When thulium tritelluride (TmTe₃) (Cmcm) is calculated with optB86b-vdW (remark: 4f moments left out), the net moment is 0.00 μB/atom.

We ran a study of an altermagnet's splitting in HSE06 (with r²SCAN+U's k-mesh correction) on Fe₂O(AsO₄) (I4₁md) and found that its mean altermagnetic splitting in HSE06 is 0.163 eV.